At the LDA level, AuCuBi (P4/nmm) shows a density of states N(E) averaged over approximately EF ± 0.2 eV of 0.376 states/eV per atom.